First-principles data

HSE06 on r²SCAN geometries run on amorphous Ga-Zn mixed oxide with a molar Ga-to-Zn ratio of 2:1, O atom (bonded to 3 Ga at 1.80 to 2.17 Å), sample 1, generated by quenching, no defect introduced (remark: such values missed their lab check; a learned potential made the glass) finished: electric quadrupole coupling constant C_Q of the O-17 nucleus = 5.48 MHz
r2SCAN run on InGaZnO4 quenched into the amorphous state at 3 K ps⁻¹, O atom (bonded to 2 In, 1 Ga and 1 Zn; 2.90 Å from the defect) at interstitial H (charge -1; as a hydroxyl; nearest metals Ga at 2.2 Å, In at 2.5 Å, Zn at 2.6 Å, Ga at 2.7 Å and Ga at 2.8 Å) (remark: such values missed their lab check; a learned potential made the glass; it may ionize in a larger cell; metals trap two of the electrons, and in HSE06 such forms are almost never as stable as charge +1; includes a lasting rearrangement of the glass) finished: electric quadrupole coupling constant C_Q of the O-17 nucleus = 2.50 MHz, EFG asymmetry parameter η = 0.44
LAK on r²SCAN geometries run on amorphous In-Ga mixed oxide with a molar In-to-Ga ratio of 1:5, O atom (bonded to 1 In and 2 Ga; 3.76 Å from the defect) at interstitial H (charge -1; as H on metal; nearest metals Ga at 1.7 Å, Ga at 1.8 Å, Ga at 2.3 Å, Ga at 2.8 Å and In at 3.3 Å) (remark: such values missed their lab check; a learned potential made the glass; usually not the lowest form at this charge) finished: electric quadrupole coupling constant C_Q of the O-17 nucleus = 3.68 MHz
LAK on r²SCAN geometries run on amorphous 1:2:1 indium-gallium-zinc oxide, O atom (bonded to 1 In, 1 Ga and 2 Zn; 3.91 Å from the defect) at an O vacancy holding one H (charge +1; as H on metal; the missing O was bonded to 1 In, 1 Ga and 1 Zn; nearest metals Ga at 1.8 Å, In at 2.1 Å, Zn at 2.5 Å, Ga at 2.8 Å and Zn at 3.4 Å) (remark: such values missed their lab check; a learned potential made the glass) finished: electric quadrupole coupling constant C_Q of the O-17 nucleus = 1.30 MHz
HSE06 on r²SCAN geometries run on amorphous 1:3:2 indium-gallium-zinc oxide, O atom (bonded to 2 Ga and 1 Zn; 2.88 Å from the defect) at an O vacancy holding one H (charge +1; as H on metal; the missing O was bonded to 3 Ga; nearest metals Ga at 1.7 Å, Ga at 2.0 Å, Ga at 2.2 Å, Ga at 3.5 Å and Ga at 3.5 Å) (remark: such values missed their lab check; a learned potential made the glass) finished: electric quadrupole coupling constant C_Q of the O-17 nucleus = 5.19 MHz
r2SCAN run on amorphous In-Ga-Zn oxide (In:Ga:Zn = 2:3:1), O atom (bonded to 1 In, 1 Ga and 1 Zn at 1.79 to 2.12 Å), defect-free, quenched sample 1 (remark: such values missed their lab check; a learned potential made the glass) finished: electric quadrupole coupling constant C_Q of the O-17 nucleus = -5.31 MHz, EFG asymmetry parameter η = 0.71
r²SCAN with semicore states run on amorphous 4:2:3 indium-gallium-zinc oxide, O atom (bonded to 3 In at 1.97 to 2.16 Å), sample 5, generated by quenching, no defect introduced (remark: such values missed their lab check; a learned potential made the glass) finished: electric quadrupole coupling constant C_Q of the O-17 nucleus = -4.05 MHz
r2SCAN run on amorphous 2:2:1 indium-gallium-zinc oxide, O atom (bonded to 1 In and 2 Ga; 2.66 Å from the defect) at interstitial H (charge +1; as a hydroxyl; nearest metals In at 2.3 Å, Ga at 2.6 Å, In at 2.6 Å, In at 2.7 Å and Ga at 2.9 Å) (remark: such values missed their lab check; a learned potential made the glass) finished: electric quadrupole coupling constant C_Q of the O-17 nucleus = 5.06 MHz, EFG asymmetry parameter η = 0.73
r2SCAN run on amorphous Ga2O3, O atom (bonded to 4 Ga; to 3 Ga without the defect; 2.28 Å from the defect) at an O vacancy holding two H (charge +2; as one H on metal and a hydroxyl; the missing O was bonded to 3 Ga; nearest metals Ga at 1.8 Å, Ga at 1.9 Å, Ga at 2.2 Å, Ga at 2.8 Å and Ga at 2.9 Å) (remark: such values missed their lab check; a learned potential made the glass) finished: electric quadrupole coupling constant C_Q of the O-17 nucleus = -3.84 MHz, EFG asymmetry parameter η = 0.81
r2SCAN run on amorphous 2:1:1 indium-gallium-zinc oxide, O atom (bonded to 4 In; to 3 In without the defect; 3.02 Å from the defect) at an O vacancy (charge 0; the missing O was bonded to 2 In and 1 Ga; nearest metals In at 1.6 Å, In at 1.8 Å, In at 2.7 Å, Ga at 2.8 Å and Ga at 3.4 Å) (remark: such values missed their lab check; a learned potential made the glass; the sign means little, as η is near 1) finished: electric quadrupole coupling constant C_Q of the O-17 nucleus = -1.74 MHz, EFG asymmetry parameter η = 0.96
LAK on r²SCAN geometries run on non-crystalline In2O3, O atom (neighbours In at 2.07 Å (which has 4 O), In at 2.13 Å (4 O), In at 2.26 Å (5 O), In at 2.29 Å (5 O); 3.95 Å from the defect) at an O vacancy (charge +2; the missing O was bonded to 4 In; nearest metals In at 2.2 Å, In at 2.3 Å, In at 2.3 Å, In at 2.7 Å and In at 3.6 Å) (remark: such values missed their lab check; a learned potential made the glass; includes a lasting rearrangement of the glass) finished: electric quadrupole coupling constant C_Q of the O-17 nucleus = 2.17 MHz, EFG asymmetry parameter η = 0.84
HSE06 on r²SCAN geometries run on amorphous In-Zn mixed oxide with a molar In-to-Zn ratio of 2:1, O atom (bonded to 3 In and 1 Zn; 2.88 Å from the defect) at an O vacancy holding one H (charge +1; as H on metal; the missing O was bonded to 3 In; nearest metals In at 2.0 Å, In at 2.1 Å, In at 2.8 Å, In at 3.3 Å and In at 3.7 Å) (remark: such values missed their lab check; a learned potential made the glass) finished: electric quadrupole coupling constant C_Q of the O-17 nucleus = -2.02 MHz